Simulation summary

With r2SCAN+D3(BJ), we obtain for the V(In) (q = 0) defect in CdInO4Y [R3m, No. 160] (periodic cell with 28 atoms) a net spin moment of the cell of 3 μB and a largest spin moment on one atom of 0.597 μB.